Computed values

Calculations on an O atom (neighbours Ga at 1.86 Å (which has 4 O), Zn at 2.00 Å (5 O), Zn at 2.09 Å (4 O), In at 2.11 Å (5 O); 3.54 Å from the defect) at interstitial H (charge -1; as H on metal; nearest metals Zn at 1.8 Å, In at 1.9 Å, Zn at 2.5 Å, In at 3.4 Å and Zn at 3.5 Å) in amorphous phase of InGaZnO4 (3 K/ps quench) with HSE06 on r2SCAN geometries (remark: such values missed their lab check; a learned potential made the glass; usually not the lowest form at this charge; includes a lasting rearrangement of the glass) yield a quadrupole coupling C_Q of ¹⁷O of -2.48 MHz and a field-gradient asymmetry η of 0.60.